r2SCAN run on low-density a-InGaZnO₄ (ρ = 5.53 g/cm³), O atom (bonded to 1 In, 1 Ga and 2 Zn; 3.47 Å from the defect) at interstitial H (charge +1; as a hydroxyl; nearest metals Ga at 2.3 Å, Zn at 2.6 Å, Zn at 2.7 Å, Ga at 2.9 Å and In at 3.1 Å) (remark: not checked against measurements; a learned potential made the glass; without the cell's charged background, about 0.2 eV higher per unit of positive charge; with the core hole its sign may differ) finished: initial-state oxygen 1s core-electron binding energy minus its mean value in the film without defects = 0.55 eV, ΔEB(O 1s, initial state) with respect to the same site in the defect-free cell = 0.36 eV